Computed values

r2SCAN meta-GGA predicts that the Cu_Si defect in monoclinic Lu2Si2O7 in C2/m (substitution level 1/6) has a substitutional energy of 10.51 eV.

HSE06 hybrid DFT predicts that the Ga_As defect in monoclinic Y4SbAsSe2 in P2/m (substitution level 1/4) (remark: doubtful) has a substitutional energy of 2.13 eV.

DFT-LDA predicts that the Rh_In defect in trigonal InSiTe3 in P-31m (substitution level 1/6) (remark: doubtful: it includes the strain energy of another functional's geometry) has a substitutional energy of -0.28 eV.

DFT-LDA predicts that the Sb_Te defect (site 4 of 4) in orthorhombic HfSnTe4 in Cmc2_1 (substitution level 1/24) (remark: doubtful: it includes the strain energy of another functional's geometry) has a substitutional energy of 0.63 eV.

r2SCAN+D3(BJ)+SOC gives the Pt_S defect (site 1 of 2) in trigonal S in P3_2 (substitution level 1/27) a substitutional energy of 0.93 eV.

r2SCAN meta-GGA predicts that the B_C defect (next to 3 Hf and 3 Zr) in triclinic Hf2Zr2C3 in P-1 (substitution level 1/12) has a substitutional energy of 1.22 eV.

PET-OMat-S (machine-learned potential) gives the Ti_La defect in rhombohedral Ba2LaRuO6 in R-3 (substitution level 1/4) (remark: not the ground state) a substitutional energy of 0.68 eV.

HSE06 hybrid DFT gives Si substituting for Al (4-fold site) in Ba4CaInAl5 in P-6m2 (1 in 20) a substitutional energy of -0.12 eV.

PET-MAD-S 1.6 (machine-learned potential) gives Br substituting for Cl in Cs2NbClI5 in I4mm (1 in 4) a substitutional energy of 0.37 eV.

BEEF-vdW gives the Si_Ge defect in tetragonal BaIrGe in P4/nmm (substitution level 1/16) (remark: doubtful: it includes the strain energy of another functional's geometry) a substitutional energy of -0.45 eV.

DFT (PBEsol) predicts that the Mn_Ir defect in orthorhombic Ti3IrO in Cmcm (substitution level 1/6) has a substitutional energy of 1.22 eV.

r2SCAN+D3(BJ) gives the Ge_B defect in monoclinic GaAlBN3 in P2_1 (substitution level 1/6) (remark: doubtful: it includes the strain energy of another functional's geometry) a substitutional energy of 4.76 eV.

DFT-LDA gives the Al_Zn defect in lithium niobate-type ZnGeO3 (substitution level 1/8) (remark: doubtful: it includes the strain energy of another functional's geometry) a substitutional energy of -2.59 eV.

SevenNet-l3i5 (machine-learned potential) predicts that the C_N defect in tetragonal Ga4NAs2Sb in I-42m (substitution level 1/4) has a substitutional energy of 0.71 eV.

HSE06 hybrid DFT gives Cd substituting for Zn (14-fold site) in LaPd4Zn8 in C2/m (1 in 16) a substitutional energy of 0.15 eV.

PET-OMAD-S (machine-learned potential) gives the Cd_Zn defect in tetragonal BaAuZn2Si in I4mm (substitution level 1/10) a substitutional energy of 0.12 eV.

PET-MAD-S 1.6 (machine-learned potential) gives W substituting for V in L10 VIr in P4/mmm (1 in 16) a substitutional energy of 0.65 eV.

MACE-MPA-0 (machine-learned potential) predicts that Cl substituting for B in AlB2-type TiB2 in P6/mmm (1 in 16) has a substitutional energy of 6.57 eV.

MACE-MPA-0 (machine-learned potential) gives the Sb_Te defect (site 4 of 6) in monoclinic Ge3Bi2Te6 in Cm (substitution level 1/18) (remark: doubtful: it includes the strain energy of another functional's geometry) a substitutional energy of 0.59 eV.

r2SCAN+SOC predicts that the Zn_Al defect (8-fold site) in rhombohedral HfNi4Al3 in R-3m (substitution level 1/12) (remark: doubtful: it includes the strain energy of another functional's geometry) has a substitutional energy of 0.88 eV.

DFT (PBEsol) predicts that Sb substituting for Si in Al2SiO5 in Pnnm (1 in 4) has a substitutional energy of 7.15 eV.

HSE06 hybrid DFT gives the Pb_Ga defect in orthorhombic CdGaNO in Pca2_1 (substitution level 1/8) a substitutional energy of 3.85 eV.

SevenNet-0 (machine-learned potential) gives P substituting for O in Zr4C3O in Cmmm (1 in 4) a substitutional energy of 3.84 eV.

SOGGA predicts that the Ga_In defect (site 5 of 6) in triclinic In6PAs2Sb3 in P1 (substitution level 1/12) has a substitutional energy of -0.22 eV.